rev-vdW-DF2 gives cyclo[CCH2CH2CHCHCH2CH2CH](ads) + O(ads) → cyclo[CCH2CH2CHCCH2CH2CH](ads) + OH(ads) on Ir(111) (remark: this method missed its lab check) an activation barrier from the separately adsorbed reactants of 1.23 eV.
RPBE//rev-vdW-DF2 gives the elementary step Al(CH3)3* + CuCl* → Al(CH3)3Cl* + Cu* on Al-terminated θ-CuAl2(001) an activation barrier from the separately adsorbed reactants of 0.40 eV.
rev-vdW-DF2 gives the reaction CH3C(CH2)CH2* + O* → tmm* + OH* on Mo(111) (tmm: trimethylenemethane) (remark: this method missed its lab check) an activation barrier from the separately adsorbed reactants of 0.80 eV.
RPBE//rev-vdW-DF2 predicts that the surface reaction CCHCHO* + O* ⟶ CCHCO* + OH* on the Co(0001) slab has an activation barrier from the separately adsorbed reactants of 1.57 eV.
rev-vdW-DF2 gives the reaction Ru(cod)* + O* → Ru* + cyclo[CH(O)CH2CH2CHCHCH2CH2CH]* on Ru(0001) (cod: 1,5-cyclooctadiene) (remark: this method missed its lab check; the saddle is only one stage's, and another may be higher; the barrier may be too low, as DFT didn't follow the whole path; DFT didn't follow the whole path) an activation barrier from the separately adsorbed reactants of 2.60 eV.
r²SCAN+rVV10//rev-vdW-DF2 gives the reaction hfac* + HI* → Hhfac* + I* on Rh(111) (Hhfac: hexafluoroacetylacetone (enol), hfac: hexafluoroacetylacetonate) (remark: the same calculation in rev-vdW-DF2 missed its lab check; a lower minimum lies just before the saddle; the slab's lower magnetic state isn't used; the top lies below the separated reactants or products) an activation barrier from the separately adsorbed reactants of -0.15 eV.
rev-vdW-DF2 predicts that the reaction RuH2(PF3)4* + H* → RuH(PF3)4* + H2* on Ru/Si-terminated CsCl-type RuSi(110) (remark: this method missed its lab check; only an estimate, as no saddle converged) has an activation barrier from the separately adsorbed reactants of 0.33 eV.
rev-vdW-DF2 gives the reaction Al(CH3CH(CH2)CH3)3Cl* + Ti(N(CH3)2)2Cl* → Ti(CH3CH(CH2)CH3)(N(CH3)2)2Cl* + Al(CH3CH(CH2)CH3)2Cl* on Al-terminated Al3Ti(110) (remark: this method missed its lab check; only an estimate, as no saddle converged) an activation barrier from the separately adsorbed reactants of 1.54 eV.
rev-vdW-DF2 gives the RhF6(a) + SiH3(a) → RhF5(a) + SiH3F(a) step at the silicon-terminated (011) plane of the MnP-type phase of RhSi (indexed with b < a < c) (remark: this method missed its lab check; only an estimate, as no saddle converged) an activation barrier from the separately adsorbed reactants of 0.73 eV.
r²SCAN+rVV10//rev-vdW-DF2 gives the reaction Ta(N(CH3)2)(NH2)* + H* → Ta(NH2)* + HN(CH3)2* on N-terminated ε-TaN(10-11) (remark: the same calculation in rev-vdW-DF2 missed its lab check) an activation barrier from the separately adsorbed reactants of 2.43 eV.
RPBE//rev-vdW-DF2 predicts that the reaction NH3* + O* → NH2* + OH* on Al/Ni-terminated NiAl(110) has an activation barrier from the separately adsorbed reactants of 0.91 eV.
RPBE//rev-vdW-DF2 predicts that the elementary step H2* + F* → HF* + H* on tetragonal MoSi2(112) with Si termination has an activation barrier from the separately adsorbed reactants of 1.78 eV.